GeSb$_{4}$Te$_{4}$ (10$\bar{1}$1) surface (P$\bar{3}$m1, trigonal), terminated by Te over Sb and Te by r2SCAN+rVV10 => surface energy 0.47 J/m2
BeCd$_{3}$S$_{4}$ (I$\bar{4}$2m, tetragonal), H at an interstitial site by HSE06 => transition level above valence band (+1/-1) 2.21 eV, transition level below conduction band (+1/-1) 0.50 eV
NdPS (Pnma), As on S's site, site 4c at 0.48 0.25 0.69, in the growth that favours it most by r2SCAN with HSE06 band edges => formation energy with Fermi level in mid gap 1.27 eV
Al$_{3}$RhNb$_{2}$ (0001) surface (P6$_{3}$/mmc, hexagonal), terminated by half a plane of Al over Nb by r2SCAN => surface energy 2.50 J/m2